DFT results

With PBEsol, we obtain for ZrTi2VSi2Ge2 (Pmmm, no. 47) (2:2 superlattice) a cell volume per atom of 15.2 Å3/atom. With PBEsol, we obtain for Sc2InN3 (Immm, no. 71) a cell volume per atom of 11.7 Å3/atom. Calculations on an isolated sheet of TiSeTe with LDA (VWN) yield a density of electronic states g(E) within roughly 0.2 eV on either side of the Fermi level of 0.463 states/eV per atom. With HSE06@PBE, we obtain for a sheet of Sb2SeTe2 (remark: doubtful) an E_vac − E_CBM of 4.34 eV. With MACE-MPA-0+D3(BJ) (machine-learned potential), we obtain for Ga6P5As (Cm, no. 8) a cell volume per atom of 20.6 Å3/atom. Calculations on AgIr (P4/mmm, no. 123) (1:1 superlattice) with revPBE (remark: doubtful) yield a density of electronic states g(E) within roughly 0.4 eV on either side of the Fermi level of 1.385 states/eV per atom. With revTPSS, we obtain for CoTa2 (Fm-3m) a density of electronic states g(E) within roughly 0.4 eV on either side of the Fermi level of 1.008 states/eV per atom, a spin polarisation of the electronic states near the Fermi level of 21.29 % and a largest on-site spin moment of 0.710 μB. With LAK, we obtain for VNbCN (Pm, no. 6) a cell volume per atom of 10.3 Å3/atom. With PBEsol, we obtain for ordered PdNiSe0.5S0.5Te (P3m1, no. 156) (2:2 superlattice) a density of electronic states g(E) within roughly 0.4 eV on either side of the Fermi level of 0.598 states/eV per atom. Calculations on HfSnH4 (R-3m) with PBEsol yield a density of electronic states g(E) within roughly 0.4 eV on either side of the Fermi level of 0.269 states/eV per atom. Calculations on ordered NiGe0.5Si0.5 (Pmc21, no. 26) with r2SCAN (remark: doubtful: it includes the strain energy of another functional's geometry) yield an enthalpy of formation of -0.35 eV per atom. With PBEsol, we obtain for LaTeBr (Pnma, no. 62) a hole effective mass (harmonic mean over directions) of 0.505 m0. Calculations on Mg2CdAsP (Pmm2, no. 25) (1:1 superlattice) with MACE-MPA-0 (machine-learned potential) yield a bulk elastic modulus of 58 GPa. Calculations on an isolated sheet of cadmium bromide with rev-vdW-DF2 yield an E_vac − E_CBM of 4.20 eV. With HSE06@PBE, we obtain for a sheet of InGaSSe (two layers, turned 180°, S over Se) (remark: doubtful) a VBM depth below vacuum of 5.81 eV. With SevenNet-0 (machine-learned potential), we obtain for ordered Mg0.25Cd0.25Zn0.5O (P3m1, no. 156) (2:2 superlattice) a cell volume per atom of 13.4 Å3/atom.